| Crystal | Space group | Functional | Result |
|---|---|---|---|
| tetragonal hafnium antimonide (Hf5Sb9) | P4/n | r2SCAN | nearest neighbours (Hf–Sb) 2.91 Å |
| orthorhombic Na3POSe3 | Cmc2_1 | r2SCAN | r2SCAN gap without the coupling 2.46 eV |
| triclinic La-Ni-Ru compound La3Ni2Ru4 | P-1 | r2SCAN | electrons per atom (filled shells, Ru 4d) 7.3; band centre from the Fermi level (filled shells, Ru 4d) -2.28 eV |
| orthorhombic barium manganese oxide (BaMn2O3) | Immm | r2SCAN+U shifted to the HSE06 gap | refractive index at long wavelengths 2.04; electronic permittivity 4.17; refractive index at 589 nm 2.10; birefringence at long wavelengths 0.036; birefringence at 589 nm 0.039; Abbe number 24 |
| orthorhombic lanthanum yttrium telluride (LaYTe3) | Pnma | r2SCAN+rVV10 | shear modulus 26.5 GPa; Young's modulus 68.6 GPa; Poisson ratio 0.29; density 6.28 g/cm³; hydrostatic bulk modulus 54.4 GPa; universal anisotropy index 0.47 |
| Y3PdZn8 | R3m | r2SCAN | colour CIELAB (L*) 80; colour CIELAB (a*) 0.00; colour CIELAB (b*) 9; colour CIELAB (C*) 9 |
| orthorhombic Ti-Rh-Cu compound Ti2RhCu3 | Fddd | r2SCAN | site moments (Ti) 0.31 μB; site moments (Rh) -0.05 μB |
| rhombohedral calcium zinc manganese oxide (Ca3ZnMnO6) | R-3c | r2SCAN+U | gap slope with pressure 15.9 meV/GPa; theoretical gap slope with log volume -2.15 eV; theoretical least direct gap slope with log volume -2.49 eV; log moment slope with log volume 0.29; hydrostatic bulk modulus 135 GPa |
| triclinic NaPO2F2 | P-1 | r2SCAN | energy above hull 0.0 meV/atom; cohesive energy 4.64 eV/atom; density 2.39 g/cm³ |
| monoclinic rubidium potassium neptunium fluoride (RbK2NpF6) | P2_1/c | r2SCAN | sizes of spin moments (with spin-orbit coupling, Np) 3.30 μB; net spin moment (with spin-orbit coupling) 3.88 μB per formula unit |
| monoclinic gold bismuth arsenide (AuBiAs2) | C2/m | r2SCAN | theoretical band gap 0.0 eV |
| hexagonal lithium cobalt hydride (Li3Co2H9) | P6_3/mmc | r2SCAN | energy above hull 58 meV/atom; cohesive energy 2.73 eV/atom; density 2.38 g/cm³ |
| orthorhombic Ca-Mg-Al compound CaMg2Al | Cmcm | r2SCAN | elastic constant (C44) 21.1 GPa; elastic constant (C55) 45.7 GPa; elastic constant (C66) 28.9 GPa |
| cubic scandium aluminum fluoride (ScAlF6) | Fm-3m | GW (G0W0@r2SCAN) | theoretical least direct gap 12.47 eV; quasiparticle weight at valence top 0.81; quasiparticle weight at conduction bottom 0.90 |
| hexagonal hafnium zirconium boride (Hf2ZrB6) | P6/mmm | r2SCAN | states at Fermi level with spin-orbit coupling 0.08 per eV per atom; cohesive energy with spin-orbit coupling 7.15 eV/atom |
| AgAuC4S4O12F12 | C2/c | r2SCAN+rVV10 shifted to the HSE06 gap | theoretical onset above band gap 0.04 eV; onset of direct absorption at 10 per μm 3.91 eV; direct absorption at 589 nm 4.0 per μm; efficiency of an ideal solar cell 0.5 μm thick by direct absorption 10.8 % |
| orthorhombic Ta-V compound Ta5V | Cmcm | r2SCAN | nearest neighbours (Ta–V) 2.57 Å; nearest neighbours (Ta–Ta) 2.64 Å |
| Zr13Co2 | P-1 | r2SCAN | states at the Fermi level 0.99 per eV per atom |
| Sc5Pt6Sn | Immm | r2SCAN | electrons per atom (filled shells, Sc 3d) 1.8; band centre from the Fermi level (filled shells, Sc 3d) -3.10 eV; electrons per atom (filled shells, Pt 5d) 9.0; band centre from the Fermi level (filled shells, Pt 5d) -3.69 eV; electrons per atom (filled shells, Sn 5s) 1.5; band centre from the Fermi level (filled shells, Sn 5s) -7.98 eV |
| BiInF6 | R-3 | HSE06 | theoretical band gap 5.7 eV |
| monoclinic bismuth iron gallium oxide (BiFe2GaO6) | C2/c | r2SCAN+U | theoretical least direct gap 2.58 eV; theoretical band gap with spin-orbit coupling 2.20 eV |
| V5Mn4Co | P4/mmm | r2SCAN | colour CIELAB (L*) 76; colour CIELAB (a*) 0.00; colour CIELAB (b*) -2; colour CIELAB (C*) 2 |
| tetragonal Mn-Ni-Cu compound MnNi2Cu | P4/mmm | r2SCAN | wavelength (dip in reflectance) 500 nm; reflectance (dip in reflectance) 49 % |
| monoclinic Sr2ZnSbP | P2_1/m | r2SCAN+rVV10 | electrons per atom (filled shells, Zn 3d) 10; band centre from the valence band top (filled shells, Zn 3d) -7.45 eV; electrons per atom (filled shells, Sb 5s) 1.8; band centre from the valence band top (filled shells, Sb 5s) -9.13 eV; electrons per atom (filled shells, Sb 5p) 4.8; band centre from the valence band top (filled shells, Sb 5p) -2.06 eV |
| rhombohedral Tl2VTe3O12 | R-3m | HSE06 | theoretical least direct gap 2.63 eV; theoretical band gap with spin-orbit coupling 2.51 eV |
| hexagonal Sr-Hg-Pb compound SrHgPb | P6_3mc | r2SCAN | states at the Fermi level per eV per atom of its element (Sr 4d) 0.10; states at the Fermi level per eV per atom of its element (Hg 5d) 0.007; states at the Fermi level per eV per atom of its element (Pb 6s) 0.016; states at the Fermi level per eV per atom of its element (Pb 6p) 0.13 |
| tetragonal barium tin oxide (Ba4Sn3O10) | I4/mmm | r2SCAN | shear modulus 75.7 GPa; Young's modulus 191 GPa; Poisson ratio 0.26; density 6.91 g/cm³; hydrostatic bulk modulus 133 GPa; universal anisotropy index 0.09 |
| K2Al2Si3O10 | Fdd2 | r2SCAN | field gradient Vzz (K) 1.79 ×10²¹ V/m²; field gradient's asymmetry (K) 0.59; quadrupole coupling size (K) 2.61 MHz; highest NQR line (K) 1.38 MHz; field gradient Vzz (Al) 0.64 ×10²¹ V/m²; field gradient's asymmetry (Al) 0.93 |
| monoclinic C5H4ClNO2 | P2_1/c | r2SCAN+rVV10 | formation energy -0.4 eV/atom |
| CaSeO4·2H2O | C2/c | r2SCAN+rVV10 | hole density of states mass 14 m_e; effective density of valence states at 300 K 1.3e+21 per cm³; distance to the next valence band 0.01 eV |
| monoclinic rubidium copper cadmium oxide (RbCuCdO2) | P2/c | r2SCAN | field gradient Vzz (Rb) -3.33 ×10²¹ V/m²; field gradient's asymmetry (Rb) 0.95; quadrupole coupling size (Rb) 10.8 MHz; highest NQR line (Rb) 6.13 MHz; field gradient Vzz (Cu) -9.96 ×10²¹ V/m²; field gradient's asymmetry (Cu) 0.18 |
| tetragonal scandium iridium phosphide (Sc2Ir5P2) | P4/mmm | r2SCAN | states at Fermi level with spin-orbit coupling 0.36 per eV per atom; cohesive energy with spin-orbit coupling 6.15 eV/atom |